{"compound": "BiRb2KF6", "space_group": "R3, No. 146", "method": "DFT-LDA", "remark": "doubtful: the cell and its end members may not have kept one structure", "ΔE_mix vs. R3 Rb3BiF6 and R3 K3BiF6 [meV/atom]": 3.062}